1. gas-phase abstraction Cu(P(CH3)3)(acac) + OH → Cu(CH3C(O)CHC(CH2)O)(P(CH3)3) + H2O, acac: acetylacetonate: ωB97X-D3(BJ) q_Hirshfeld(Cu) in product 1 0.28 e, newly formed O–H bond distance in product 2 0.96 Å, O-H Mayer BO (bond formed, product 2) 1.00, Hirshfeld (stockholder) charge on the second product's O atom -0.33 e